formula & space group & case & theory & remark & result & lab value \\
\hline
Bi3SbTe6 & Pm & sheet, 2 layers & r²SCAN+D3(BJ) & doubtful & electron affinity (EA) 4.27 eV & - \\
CdIn & Cmmm & (010) surface, 4.7 Å film & GGA-PBE & - & electron work function 3.96 eV & - \\
PdSeS & #29 & - & r²SCAN & doubtful: it includes the strain energy of another functional's geometry & ΔH$_f$ -0.32 eV atom⁻¹ & - \\
TaNbCN & R3m & (11-20) surface, 7.9 Å film & GGA-PBE & - & electron work function 3.86 eV & - \\
hcp hafnium metal & - & substitutional Zr impurity (Zr$_{\mathrm{Hf}}$), 1 in 36 & SCAN & - & N(E) within ~0.4 eV of E$_F$ 0.816 states/eV per atom & - \\
CoPt$_2$Ni & #65 & Co-site Fe (Fe$_{\mathrm{Co}}$), 25% Fe & r²SCAN & - & N(E) within ~0.4 eV of E$_F$ 0.825 states/eV per atom; electron spin polarization in an energy window around E$_F$ -58.51 %; M$_{tot}$ per cell 16.23 μ_B; maximum spin magnetic moment on a single atom 3.377 μ_B & - \\
ordered Ta$_{0.5}$Nb$_{0.5}$As & #8 & - & r²SCAN & - & ΔH$_f$ -0.71 eV atom⁻¹ & - \\
ordered Hf$_{0.5}$Ti$_{0.5}$O$_2$ & #13 & (001)-oriented surface, 10.1 Å film & HSE & - & calculated minimum direct band gap 3.708 eV & - \\
NiIn$_2$ & #140 & - & GGA-PBE & doubtful: it includes the strain energy of another functional's geometry & ΔH$_f$ -0.10 eV atom⁻¹ & - \\
LiNiO$_2$ (lithium nickelate) & #141 & (001)-oriented surface, 4.2 Å film & GGA-PBE & - & average distance from each atom to its closest neighbor 1.953 angstrom; film thickness (nucleus to nucleus) 2.582 angstrom; shortest interatomic contact 1.896 angstrom & - \\
4H-Ag & P63/mmc & (0001) surface, 16.4 Å film & DFT-LDA & - & N(E) within ~0.2 eV of E$_F$ 0.296 states/eV per atom & - \\
ScAuSi & P-6m2 & (11-20) surface, 4.2 Å film & r²SCAN & - & electron work function 4.40 eV & - \\
ordered Mg$_{0.5}$Zn$_{0.5}$O & #166 & (11$\bar{2}$0)-oriented surface, 7.5 Å film & rigid-ion Morse (force field) & - & E$_{surf}$ 1.98 J m-2 & - \\
InGaMgO4 & R3m & - & HSE06@PBE & - & calculated widest gap in the density of states around E$_F$ 3.376 eV; calculated ε(lowest unoccupied) − ε(highest occupied) 3.376 eV & - \\
FeCo$_2$Se$_4$ & #12 & (001)-oriented surface, 10.7 Å film & GGA-PBE & - & net magnetic moment μ 0.12 Bohr magnetons per atom & - \\
K$_2$O$_6$BrCl & #160 & - & DFT-LDA & - & atomic volume 15.0 Å³/atom & - \\
B$_6$N$_3$As$_2$P & #157 & - & GFN1-xTB (tight binding) & - & calculated bandgap 0.30 eV & - \\
monoclinic AlGaO$_3$ & - & Al-site Zn (Zn$_{\mathrm{Al}}$), 25% Zn & HSEsol & doubtful: the k-mesh, or the interpolation on it, may be too coarse & calculated ε(lowest unoccupied) − ε(highest occupied) 0.000 eV & - \\
Li$_3$GaAl$_2$O$_6$ & #12 & - & GGA-PBEsol & - & a 9.656 angstrom; unit-cell parameter b 2.839 angstrom; unit-cell edge length c 8.122 angstrom; mass per unit volume 3.998 g/cm3; average distance from each atom to its closest neighbor 1.966 angstrom; β (conventional cell) 116.2 degrees & - \\
Li$_2$SiO$_3$ (dilithium metasilicate) & #36 & (110)-oriented surface, 9.2 Å film & r²SCAN+D4 & - & valence band maximum below the vacuum level 7.14 eV & - \\
Ag$_2$GaAlO$_4$ & #164 & Al-site Si (Si$_{\mathrm{Al}}$), 1 in 4 & GGA-PBE & - & calculated widest gap in the density of states around E$_F$ 0.681 eV; calculated ε(lowest unoccupied) − ε(highest occupied) 0.000 eV & - \\
PtNiSi$_2$ & #31 & (100)-oriented surface, 5.2 Å film & GGA-PBE & - & E$_{surf}$ 1.63 J m-2 & - \\
FeB-type hafnium monosilicide & - & - & r²SCAN & doubtful: it includes the strain energy of another functional's geometry & ΔH$_f$ -0.85 eV atom⁻¹ & formation enthalpy = -34 kcal/mol (298 K, listed as formation energy) \\
beta-trisilicon tetranitride & - & (0001)-oriented surface, 5.8 Å film & HSE06@PBE & - & electron affinity (EA) 3.27 eV & Si3N4 (amorphous): electron affinity = 2.1 eV \\
SiGe & Iba2 & - & r²SCAN & - & ΔH$_f$ 0.19 eV atom⁻¹ & - \\
In2GaAlSb4 & Cm & - & DFT-LDA & - & atomic volume 30.8 Å³/atom & - \\
ferroelectric lithium metatantalate & #161 & - & RPBE & - & calculated widest gap in the density of states around E$_F$ 3.897 eV; calculated ε(lowest unoccupied) − ε(highest occupied) 3.897 eV & band gap = 4.6 eV \\
Al$_8$C$_3$N$_4$ & #166 & neutral Al antisite on the C site (Al$_{\mathrm{C}}$) (6-fold site), 45-atom cell & GGA-PBE & - & N(E) within ~0.4 eV of E$_F$ 0.082 states/eV per atom & - \\
As$_2$Se$_3$ (arsenic(III) selenide) & #166 & free-standing 2D crystal, 3 layers & PBE+D3(BJ) & - & average distance from each atom to its closest neighbor 2.657 angstrom; separation of the outermost nuclei along the surface normal 24.61 angstrom; average interlayer spacing 9.093 angstrom & - \\
B2 NiMn & Pm-3m & (110) surface, 16.3 Å film & GGA-PBEsol & - & E$_{surf}$ 2.04 J m-2 & - \\
Hf3ZrO8 & I-42m & neutral O interstitial, 24-atom cell, from the pure elements & MACE-MPA-0+D3(BJ) (machine-learned potential) & - & defect formation energy 2.20 eV & - \\
Pd$_5$Al$_3$ & #55 & neutral Al antisite on the Pd site (Al$_{\mathrm{Pd}}$) (next to 6 Al and 7 Pd), 32-atom cell & RPBE & - & N(E) within ~0.4 eV of E$_F$ 0.337 states/eV per atom & - \\